Q: What does r2SCAN+rVV10 give for Bi3Se4(0001) (R-3m) on a ZrSi(010) (Cmcm) substrate?
A: The interface separation energy is 0.83 J m-2, the shortest nearest-neighbor distance across the interface is 2.30 angstrom and the work function of Bi3Se4 minus that of ZrSi is 0.43 eV.

Task: estimate the r2SCAN+rVV10 result for Nb2O5(111) (C2/c) on a CaTe(100) (Fm-3m) substrate.
Answer: interface separation energy 0.58 J m-2, shortest nearest-neighbor distance across the interface 2.27 angstrom and potential step due to the interface dipole -0.04 eV

Task: estimate the r2SCAN+rVV10 result for ErSb(100) (Fm-3m) on a Zr3GeO8(001) (I-42m) substrate (remark: this method failed a lab check: work of separation).
Answer: interface separation energy 1.28 J m-2

Q: What does r2SCAN+rVV10 give for Pt5Se4(10-2) (P21/c) on a Bi(0001) (R-3m) substrate?
A: The interface separation energy is 0.82 J m-2, the shortest nearest-neighbor distance across the interface is 2.71 angstrom and the work function of Pt5Se4 minus that of Bi is 1.13 eV.

Task: estimate the r2SCAN+rVV10 result for VN(100) (Fm-3m) on a ScGe2(010) (Cmcm) substrate.
Answer: interface separation energy 1.64 J m-2, shortest nearest-neighbor distance across the interface 2.22 angstrom and work function of VN minus that of ScGe2 0.93 eV

Task: estimate the r2SCAN+rVV10 result for LaCuO2(01-12) (R-3m) on an InP(100) (F-43m) substrate.
Answer: interface separation energy 0.90 J m-2, shortest nearest-neighbor distance across the interface 2.20 angstrom and potential step due to the interface dipole -1.22 eV

Task: estimate the r2SCAN+rVV10 result for Mo3Ga(100) (Pm-3n) on a PtS(101) (P42/mmc) substrate (remark: this method failed a lab check: work of separation).
Answer: interface separation energy 2.79 J m-2

Task: estimate the r2SCAN+rVV10 result for Al(110) (Fm-3m) on a LaPb3(110) (Pm-3m) substrate.
Answer: interface separation energy 1.53 J m-2, shortest nearest-neighbor distance across the interface 2.81 angstrom and work function of Al minus that of LaPb3 0.97 eV

Q: What does r2SCAN+rVV10 give for OsP2(010) (Pnnm) on an AlP(111)A (F-43m) substrate?
A: The interface separation energy is 1.73 J m-2, the shortest nearest-neighbor distance across the interface is 2.25 angstrom and the potential step due to the interface dipole is -0.35 eV.

Task: estimate the r2SCAN+rVV10 result for Pnma Ni2Ge(001) on P42/mnm MoO2(101).
Answer: interface separation energy 2.38 J m-2 and shortest nearest-neighbor distance across the interface 1.83 angstrom

Q: What does r2SCAN+rVV10 give for an Al(111)/B-terminated VB2(0001) stack?
A: The work of interfacial separation per unit area is 2.81 J m-2, the W_adh (upper limit 2 × metal surface energy) is 2.06 J m-2, the contact angle is 0 deg and the equilibrium interface separation deq is 1.99 angstrom.

Task: estimate the r2SCAN+rVV10 result for a Cu(111)/OsB2(110) stack.
Answer: work of interfacial separation per unit area 3.51 J m-2, W_adh (upper limit 2 × metal surface energy) 3.51 J m-2, contact angle 27 deg and equilibrium interface separation deq 1.71 angstrom

Task: estimate the r2SCAN+rVV10 result for an Ir(001)/MgO(110) stack (remark: this method failed a lab check: a work of adhesion's change between two substrates).
Answer: work of interfacial separation per unit area 2.17 J m-2, W_adh (upper limit 2 × metal surface energy) 2.17 J m-2 and contact angle 113 deg

Task: estimate the r2SCAN+rVV10 result for a Pt(111)/TaN-terminated Ta2N(−12−11) stack (remark: this method failed its lab check).
Answer: work of interfacial separation per unit area 5.01 J m-2, W_adh (upper limit 2 × metal surface energy) 4.20 J m-2 and contact angle 0 deg

Task: estimate the r2SCAN+rVV10 result for IrO2(100) (P42/mnm) on an Ir2Si(010) (Pnma) substrate.
Answer: interface separation energy 3.44 J m-2, shortest nearest-neighbor distance across the interface 1.68 angstrom and work function of IrO2 minus that of Ir2Si 0.89 eV

Q: What does r2SCAN+rVV10 give for a TiN(001)/Ti2N(111) stack?
A: The work of interfacial separation per unit area is 2.78 J m-2, the W_adh (upper limit 2 × metal surface energy) is 2.78 J m-2, the contact angle is 56 deg and the equilibrium interface separation deq is 2.02 angstrom.

Q: What does r2SCAN+rVV10 give for Bi4Si3O12(110) (I-43d) on a ZrO2(110) (Pca21) substrate?
A: The interface separation energy is 1.65 J m-2, the shortest nearest-neighbor distance across the interface is 2.03 angstrom and the potential step due to the interface dipole is 1.72 eV.

Task: estimate the r2SCAN+rVV10 result for AuSn(10-10) (P63/mmc) on a ZnSiAs2(100) (I-42d) substrate (remark: this method failed a lab check: work of separation).
Answer: interface separation energy 0.79 J m-2

Q: What does r2SCAN+rVV10 give for Cu2ZnSiTe4(001) (I-42m) on a BiInO3(110) (Pna21) substrate?
A: The interface separation energy is 0.45 J m-2, the shortest nearest-neighbor distance across the interface is 2.01 angstrom and the potential step due to the interface dipole is 1.29 eV.

Task: estimate the r2SCAN+rVV10 result for Ga2Se3(010) (Cc) on a GaP(110) (F-43m) substrate.
Answer: interface separation energy 1.39 J m-2, shortest nearest-neighbor distance across the interface 2.32 angstrom and potential step due to the interface dipole -0.53 eV

Task: estimate the r2SCAN+rVV10 result for LaCu2(10-11) (P6/mmm) on a ZnSe(110) (F-43m) substrate (remark: this method failed a lab check: work of separation).
Answer: interface separation energy 1.55 J m-2

Task: estimate the r2SCAN+rVV10 result for TiC(100) (Fm-3m) on a CdTe(100) (F-43m) substrate (remark: this method failed a lab check: work of separation).
Answer: interface separation energy 0.53 J m-2

Q: What does r2SCAN+rVV10 give for AlF3(01-12) (R-3c) on a CuBS2(101) (I-42d) substrate?
A: The interface separation energy is 0.50 J m-2, the shortest nearest-neighbor distance across the interface is 2.09 angstrom and the potential step due to the interface dipole is 0.92 eV.

Task: estimate the r2SCAN+rVV10 result for Hf3Te2(001) (I4/mmm) on a La2Zr2O7(110) (Fd-3m) substrate (remark: this method failed a lab check: work of separation).
Answer: interface separation energy 0.29 J m-2